First-principles data

Within vdW-DF, Mg₂CuAlSe₄ [I4̄2m] is found to have a lowest q = 0 optical phonon frequency ν_opt (minus sign if imaginary) of 62.18 cm-1. Within MACE-MPA-0 (machine-learned potential), Rh3Au [Pm-3m] (on the lattice of Pt3Au) is found to have a lowest q = 0 optical phonon frequency ν_opt (minus sign if imaginary) of 89.01 cm-1. TaWN2 [P-6m2] (-3.6% biaxial strain in the (0001) plane) was studied in PET-OMat-S (machine-learned potential), where its lowest q = 0 optical phonon frequency ν_opt (minus sign if imaginary) equals 121.5 cm-1. C15 ZrCr₂ was studied in PBEsol, where its lowest q = 0 optical phonon frequency ν_opt (minus sign if imaginary) equals 188.5 cm-1. Within rigid-ion Morse (force field), Sc2SiO5 [Pnma] is found to have a lowest q = 0 optical phonon frequency ν_opt (minus sign if imaginary) of 104.9 cm-1. Within SevenNet-l3i5 (machine-learned potential), PbGe2Cl6 [C2/m] (remark: doubtful: it relaxed to a cell whose proportions differ from the given one's by over 8%) is found to have a lowest q = 0 optical phonon frequency ν_opt (minus sign if imaginary) of -39.07 cm-1. Within PBEsol, MnFeF₆ [R3̄] (remark: not the ground state) is found to have a lowest q = 0 optical phonon frequency ν_opt (minus sign if imaginary) of 21.10 cm-1. HfSnS2Se2 [P-3m1] was studied in PET-OMat-S+D3(BJ) (machine-learned potential), where its lowest q = 0 optical phonon frequency ν_opt (minus sign if imaginary) equals 11.35 cm-1. LaPt2Zn2 [I4/mmm] was studied in MACE-MPA-0 (machine-learned potential), where its lowest q = 0 optical phonon frequency ν_opt (minus sign if imaginary) equals 61.48 cm-1. VFeCoNi [Pmmm] was studied in SevenNet-l3i5 (machine-learned potential), where its lowest q = 0 optical phonon frequency ν_opt (minus sign if imaginary) equals 33.91 cm-1. HgMg₂S₂Se [P3m1] was studied in r2SCAN, where its lowest q = 0 optical phonon frequency ν_opt (minus sign if imaginary) equals 31.61 cm-1. Within PET-OMAD-S+D3(BJ) (machine-learned potential), In₂Ga₂SSe₃ [Pm] is found to have a lowest q = 0 optical phonon frequency ν_opt (minus sign if imaginary) of 44.84 cm-1.